Calculated properties

Formula  Symmetry  Case  Theory  Remark  Result
Li2O6WZr  R3  point defect N_O (site 1 of 2), 8.33% N  DFT (PBE)  -  total spin moment per cell 0.997 μB; maximum local spin moment 0.471 μB
Mg3O7Zn4  R3m  neutral point defect v_Mg (site 1 of 3), 42-atom cell  DFT (PBE)  -  total spin moment per cell 1.957 μB; maximum local spin moment 0.328 μB
zinc-blende CGe  F-43m  neutral point defect v_C, 32-atom cell  r2SCAN meta-GGA  doubtful  total spin moment per cell 2.001 μB
CoMoSi  F-43m  point defect Al_Si, 25% Al  DFT (PBE)  -  total spin moment per cell 1.15 μB; maximum local spin moment 0.170 μB
MoSe8W3  Pmm2  neutral point defect v_W (site 1 of 3), 24-atom cell  HSE06 hybrid DFT  doubtful: the moment doesn't fit the electron count, so bands are partly filled on this k-mesh  total spin moment per cell 1.5 μB; maximum local spin moment 0.157 μB
SZn  P3m1  point defect Cl_S (site 8 of 8), 12.5% Cl  DFT (PBE)  doubtful  total spin moment per cell 0.225 μB; maximum local spin moment 0.072 μB
Bi2O2Se  I4/mmm  Sb substituting for Se, 1 in 5  BLYP  doubtful: the moment doesn't fit the electron count, so bands are partly filled on this k-mesh  total spin moment per cell 0.870 μB; maximum local spin moment 0.260 μB
WMo3S4Te4  P3m1  Cl substituting for S (site 3 of 4), 1 in 16  r²SCAN+rVV10  doubtful  total spin moment per cell 0.233 μB; maximum local spin moment 0.085 μB
Ge3N8Si3  R3  point defect C_N (next to 3 Si), 1 in 16  DFT (PBEsol)  -  total spin moment per cell 1 μB; maximum local spin moment 0.368 μB
CdCl2-type I2Ni  R-3m  neutral point defect I_i, 24-atom cell  vdW-DF-cx  doubtful  total spin moment per cell 0.004 μB; maximum local spin moment 1.114 μB
HLuS  P4/nmm  neutral point defect v_S, 24-atom cell  r²SCAN+D3(BJ)  doubtful  total spin moment per cell 0.148 μB; maximum local spin moment 0.004 μB
HgTe2Zn  P3m1  point defect Ga_Zn, 11.1% Ga  HSE06 hybrid DFT  -  total spin moment per cell 0.999 μB; maximum local spin moment 0.101 μB
Cr2O2Se2Zn  Cm  point defect P_Se (site 2 of 3), 1 in 8  PBEsol+U  doubtful: the moment doesn't fit the electron count, so bands are partly filled on this k-mesh  total spin moment per cell 23.12 μB; maximum local spin moment 3.225 μB
cuprostibite (Cu2Sb)  -  point defect Co_Cu (12-fold site), under -1.5% of biaxial strain in the (001) plane, 1 in 16  DFT (PBE)  doubtful  total spin moment per cell 0.671 μB; maximum local spin moment 0.603 μB
rock-salt OZn  Fm-3m  neutral point defect v_Zn, 32-atom cell  PW91  -  total spin moment per cell 2 μB; maximum local spin moment 0.142 μB
zircon-type LuVO4  I41/amd  neutral Lu vacancy, 36-atom cell  r2SCAN meta-GGA  -  total spin moment per cell 3 μB; maximum local spin moment 0.364 μB